Computed values

BaRh$_{4}$Si$_{4}$ [I4/m] was studied in DFT (r2SCAN), where its imaginary part of the dielectric constant due to interband transitions at 0.5 eV equals 42, its imaginary part of the dielectric constant due to interband transitions at 0.75 eV equals 40, its imaginary part of the dielectric constant due to interband transitions at 1 eV equals 31, its imaginary part of the dielectric constant due to interband transitions at 1.25 eV equals 26, its imaginary part of the dielectric constant due to interband transitions at 1.5 eV equals 27 and its imaginary part of the dielectric constant due to interband transitions at 2 eV equals 16. Sr$_{2}$NiPdN [P4/mmm] was studied in DFT (r2SCAN), where its size of the Ni NMR quadrupolar coupling C$_{Q}$ equals 9.84 MHz, its position of the highest-frequency peak in the nickel NQR spectrum equals 4.92 MHz, its electric field gradient V$_{zz}$ at N equals -2.20 ×10²¹ V/m², its asymmetry parameter η of the N EFG tensor equals 0.00, its size of the N NMR quadrupolar coupling C$_{Q}$ equals 1.09 MHz and its position of the highest-frequency peak in the nitrogen NQR spectrum equals 0.816 MHz. The 155Gd Mössbauer spectrum of GdNiGe$_{2}$ [Cmcm] was studied in DFT (r2SCAN), where its Gd isomer shift relative to the SmPd$_{3}$ source equals 0.64 mm/s, its nuclear quadrupole coupling constant of gadolinium equals 2.27 mm/s, its electric field gradient V$_{zz}$ at Gd equals 5.17 ×10²¹ V/m² and its asymmetry parameter η of the Gd EFG tensor equals 0.43. Within r2SCAN+rVV10 shifted to the HSE06 gap, Rb$_{2}$P$_{2}$S$_{6}$ [Immm] is found to have a n (E ∥ a, λ = 589 nm) of 2.25, a refractive index at 589 nm for light polarized along b of 2.00 and a refractive index along the c axis at 589 nm of 2.22. BaGeSb [P-6m2] was studied in r2SCAN+rVV10, where its modulus of elasticity in shear equals 10.6 GPa, its Young's modulus (Y) equals 29.1 GPa, its Poisson ratio equals 0.38, its calculated density equals 5.63 g cm⁻³, its B equals 38.4 GPa and its universal anisotropy index A^U equals 5.8. CoFe$_{3}$Cr$_{2}$(PO$_{4}$)$_{6}$ [R3] was studied in r2SCAN+U, where its valence-band hole effective mass within the ab plane equals 7.1 m0 and its hole effective mass along the c axis equals 7.7 m0. Within DFT (r2SCAN), Ca$_{5}$Pt$_{2}$Sb [I4/mcm] is found to have an unscreened plasma energy of the conduction electrons of 2.25 eV, a smallest principal value of unscreened ħω_p of 1.75 eV, a lowest-energy plasmon of 11.09 eV, a solar absorptance of an opaque sample of 56 %, a luminous transmittance T$_{lum}$ for a 10 nm thin film of 45 % and an energy width ΔE of the hyperbolic window of 0.00 eV. Within DFT (r2SCAN), LaCuSn [F$\bar{4}$3m] is found to have a N_5d(E$_{F}$) of La in states/(eV·La atom) of 0.11, a N_4f(E$_{F}$) of La in states/(eV·La atom) of 0.009, a N_3d(E$_{F}$) of Cu in states/(eV·Cu atom) of 0.011, a N_5s(E$_{F}$) of Sn in states/(eV·Sn atom) of 0.00 and a N_5p(E$_{F}$) of Sn in states/(eV·Sn atom) of 0.051. MgSb$_{4}$Se$_{7}$ [P$\bar{3}$m1] was studied in r2SCAN+rVV10, where its avg. Bader charge (Mg) equals 1.67 e, its avg. Bader charge (Sb) equals 1.00 e and its avg. Bader charge (Se) equals -0.81 e. Within DFT (r2SCAN), YMg3Zn [P21/m] is found to have an electric field gradient V$_{zz}$ at Y of 5.06 ×10²¹ V/m², an asymmetry parameter η of the Y EFG tensor of 0.92, an electric field gradient V$_{zz}$ at Zn of -1.42 ×10²¹ V/m², an asymmetry parameter η of the Zn EFG tensor of 0.77, a size of the Zn NMR quadrupolar coupling C$_{Q}$ of 4.19 MHz and a position of the highest-frequency peak in the zinc NQR spectrum of 1.15 MHz. Within DFT (r2SCAN), K2Fe2CrSe4 [C2/m] is found to have a density of states effective mass for electrons of 8.9 m0, a conduction band effective density of states N$_{c}$ at 300 K of 6.7e+20 cm⁻³, an energy offset of the next same-spin conduction band of 0.14 eV, a hole mass of 0.96 m0, a m$_{h}$* (DOS) of 2.4 m0 and a VB effective density of states at 300 K of 9.1e+19 cm⁻³. Ba4SrRu3O12 [P63mc] was studied in DFT (r2SCAN), where its avg. Bader charge (Ba) equals 1.61 e, its avg. Bader charge (Sr) equals 1.58 e, its avg. Bader charge (Ru) equals 1.97 e and its avg. Bader charge (O) equals -1.16 e.